Calculations on a ruthenium-on-silicon substitution in tetragonal MoSi₂ (I4/mmm) with r2SCAN + defect scattering theory (remark: not checked against measurements; only the initial slope, as a whole at.% may add far less) yield an orientationally averaged specific residual resistivity (dilute limit) of 89.0 μΩ cm per at.%, a Δρ0,a/c in the dilute limit of 74.3 μΩ cm per at.% and a residual resistivity increase per at.% of defects along [001], dilute limit of 119 μΩ cm per at.%. With r2SCAN + defect scattering theory, we obtain for interstitial carbon in orthorhombic TiSi₂ (Cmcm) (remark: not checked against measurements) an orientationally averaged specific residual resistivity (dilute limit) of 22.5 μΩ cm per at.%, a Δρ0,a/c in the dilute limit of 13.4 μΩ cm per at.%, a b-axis residual resistivity per atomic percent in the dilute limit of 37.0 μΩ cm per at.% and a residual resistivity increase per at.% of defects along [001], dilute limit of 17.2 μΩ cm per at.%. With r2SCAN + defect scattering theory, we obtain for interstitial carbon in tetragonal Mo₅Si₃ (I4/mcm) (remark: not checked against measurements) an orientationally averaged specific residual resistivity (dilute limit) of 32.4 μΩ cm per at.%, a Δρ0,a/c in the dilute limit of 31.6 μΩ cm per at.% and a residual resistivity increase per at.% of defects along [001], dilute limit of 34.1 μΩ cm per at.%. Calculations on off-center F on Co's site in CoSi2 (Fm-3m) with r2SCAN + defect scattering theory (remark: not checked against measurements) yield a dρ_0/dc (c → 0) of 21.6 μΩ cm per at.%.